With r2SCAN+rVV10, we obtain for an O atom (bonded to Ru, and to Ti of the surface; one of 2 alike) of intact adsorbed RuO4 on TiN(111) slab capped by a complete O plane in place of the next N plane, with one O–H bond per three capping O atoms (θ = 1.08 nm⁻²) (remark: an idealized termination; partly dissociated, with a bond stretched by over 18%; a bond of the surface opens) an oxygen–ruthenium bond length of 1.96 Å, a d(O–Ti_surf) of 1.78 Å and a vertical position with respect to the top non-H surface atom prior to adsorption of 2.5 Å.